When Ag6Co (space group R-3) is calculated with DFT (PBEsol) (remark: without LO-TO splitting), the top optical phonon is 182 cm-1.

We ran rVV10 on TiFe2Sn (space group P4/mmm) and found that its shear modulus (Hill average) is 102.2 GPa, its Young's modulus (Hill average) is 257.6 GPa, its elastic constant C11 is 304.8 GPa, its elastic constant C12 is 110.3 GPa, its elastic constant C13 is 121.9 GPa and its elastic constant C33 is 289.3 GPa.

We ran HSE06 hybrid DFT on Sr4TaSbN2O6 (space group Amm2, orthorhombic) and found that its onset of strong absorption (10 per μm) is 5.538 eV, its reflectance at 589 nm is 11.54 %, its refractive index at 589 nm is 2.029, its extinction coefficient at 589 nm is 0.000, its refractive index at 193 nm is 2.542 and its extinction coefficient at 193 nm is 0.727.

When C14H12Cl6Si2 (space group P-1) (at 0.5 GPa) is calculated with r2SCAN+D3(BJ) (remark: doubtful), the hole mass (harmonic mean over directions) is 4.806 m_e.